formula; symmetry; system; functional; result
PdAuGa2; P4/mmm; -; DFT (PBEsol); density of states within about 0.2 eV of the Fermi level 0.275 states/eV per atom
tetragonal Ti4Ru; I4/m; -; DFT (PBEsol); density of states within about 0.2 eV of the Fermi level 1.323 states/eV per atom
cubic V3NiN; Pm-3m; using the V3PtN cell parameters; DFT-LDA; "density of states within about 0.2 eV of the Fermi level 1.011 states/eV per atom; largest spin moment on one atom 0.000 μB"
trigonal ZrPtSe2Te2; P-3m1; -; r2SCAN meta-GGA; density of states within about 0.2 eV of the Fermi level 0.196 states/eV per atom